Si₂CGe [Pmm2, #25]; DFT (PBEsol) (remark: doubtful: the k-mesh, or the interpolation on it, may be too coarse); density of states within about 0.2 eV of the Fermi level 0.200 states/eV per atom; mean Fermi velocity 5.973 10⁵ m/s; Drude plasma energy (mean over directions) 3.820 eV; resistivity times mean free path, ρλ (mean over directions) 23.20 10⁻¹⁶ Ω m²
Zr3NbN4 [I4/mmm]; mBEEF; density of states within about 0.2 eV of the Fermi level 0.385 states/eV per atom
Hf2VMo2 [R-3m], +2.4% uniaxial strain along [11-20]; AM05; density of states within about 0.2 eV of the Fermi level 1.113 states/eV per atom
Cd₃SeC₃ [P6̄m2, #187], at the lattice parameters of Ca₃SeC₃; r2SCAN meta-GGA; density of states within about 0.2 eV of the Fermi level 0.392 states/eV per atom
Mo₂Ir [I4/mmm, #139]; r²SCAN+SOC; density of states within about 0.2 eV of the Fermi level 0.492 states/eV per atom; mean Fermi velocity 5.809 10⁵ m/s; Drude plasma energy (mean over directions) 5.797 eV; Drude plasma energy (in the basal plane) 6.429 eV; Drude plasma energy (along c) 4.260 eV; resistivity times mean free path, ρλ (mean over directions) 10.04 10⁻¹⁶ Ω m²
Nb₃Pd₂ [I4/mmm, #139], -3% biaxial strain parallel to (001); TPSS; density of states within about 0.2 eV of the Fermi level 0.735 states/eV per atom
PtFe₂Ni [R3̄m, #166]; LDA (VWN); density of states within about 0.2 eV of the Fermi level 0.984 states/eV per atom; mean Fermi velocity 3.251 10⁵ m/s; spin polarisation near the Fermi level -61.68 %; largest spin moment on one atom 2.707 μB
TaNb₂Ru₂N₅ [P3m1, #156]; optB88-vdW; density of states within about 0.2 eV of the Fermi level 0.851 states/eV per atom
La₄Ag₃Zn [P4/mmm, #123], P = 8 GPa; r2SCAN meta-GGA; density of states within about 0.2 eV of the Fermi level 0.947 states/eV per atom
Ir₅Rh [P4/mmm, #123]; DFT (PBEsol); density of states within about 0.2 eV of the Fermi level 0.949 states/eV per atom; Drude plasma energy (mean over directions) 9.734 eV; Drude plasma energy (in the basal plane) 9.969 eV; Drude plasma energy (along c) 9.245 eV; resistivity times mean free path, ρλ (mean over directions) 3.987 10⁻¹⁶ Ω m²; resistivity times mean free path, ρλ (in the basal plane) 3.783 10⁻¹⁶ Ω m²
CaCu₂Sn [P4/mmm, #123]; vdW-DF3-opt2; density of states within about 0.2 eV of the Fermi level 0.431 states/eV per atom; mean Fermi velocity 7.851 10⁵ m/s
TiCu₂Al [F4̄3m, #216]; LAK; density of states within about 0.2 eV of the Fermi level 0.539 states/eV per atom; mean Fermi velocity 3.639 10⁵ m/s
PtCo2Si2 [P4/mbm]; HSE06 hybrid DFT; density of states within about 0.2 eV of the Fermi level 0.411 states/eV per atom
NbZnPt₂ [P4/mmm, #123]; DFT (PBEsol); density of states within about 0.2 eV of the Fermi level 0.783 states/eV per atom; mean Fermi velocity 3.300 10⁵ m/s; shear modulus (Hill average) 57.45 GPa; Young's modulus (Hill average) 158.9 GPa; elastic constant C11 281.2 GPa; elastic constant C12 219.1 GPa
SrPb₂Bi [P4/mmm, #123], +1.6% (110) biaxial strain, out-of-plane dimension fixed; OFR2 (remark: doubtful); density of states within about 0.2 eV of the Fermi level 0.582 states/eV per atom
ScZrAu₆ [P4/mmm, #123], at the lattice parameters of ScZrRh₆; optB86b-vdW; density of states within about 0.2 eV of the Fermi level 0.866 states/eV per atom